Simulation summary

r²SCAN+U gives orthorhombic Mn₂IrO₆ [Pnnm, No. 58] a density of electronic states at εF of 0.042 per eV per atom. r2SCAN predicts that La3Pt2Sn4 [C2/m] has a density of electronic states at εF of 0.59 per eV per atom. r2SCAN gives D023 Pd₃Tl a density of electronic states at εF of 0.20 per eV per atom. r2SCAN gives orthorhombic Zr₆In₅Ga [Immm, No. 71] a density of electronic states at εF of 0.55 per eV per atom. r2SCAN gives monoclinic Sc₆SbS₅ [C2/m, No. 12] a density of electronic states at εF of 0.48 per eV per atom. r²SCAN+rVV10 predicts that monoclinic HTeSe₂ [C2/m, No. 12] has a density of electronic states at εF of 0.20 per eV per atom. r2SCAN predicts that tetragonal NaCaRh₄Ge₄ [P4/mmm, No. 123] has a density of electronic states at εF of 0.31 per eV per atom. r2SCAN gives monoclinic Hf₂TiNi₂Pd₂As₄ [Pm, No. 6] a density of electronic states at εF of 0.12 per eV per atom. r2SCAN gives tetragonal Pr₅Ga₃ [I4/mcm, No. 140] a density of electronic states at εF of 0.74 per eV per atom. r2SCAN predicts that Y2Pd3Al5 [Ibam] has a density of electronic states at εF of 0.39 per eV per atom. r2SCAN predicts that tetragonal Ni₁₅CuSb₄ [P4/mmm, No. 123] has a density of electronic states at εF of 0.52 per eV per atom. r2SCAN predicts that orthorhombic Ag₃Au [Pmmm, No. 47] has a density of electronic states at εF of 0.26 per eV per atom. r2SCAN gives monoclinic MgSc₃Zr₂N₆ [C2/m, No. 12] a density of electronic states at εF of 0.13 per eV per atom. r2SCAN gives tetragonal ZrNb₄Ru₅ [P4/mmm, No. 123] a density of electronic states at εF of 1.02 per eV per atom. r2SCAN predicts that Mg4IrIn3 [P4/mmm] has a density of electronic states at εF of 0.35 per eV per atom. r²SCAN+rVV10 predicts that monoclinic CuPtTe₄ [P2/m, No. 10] has a density of electronic states at εF of 0.49 per eV per atom.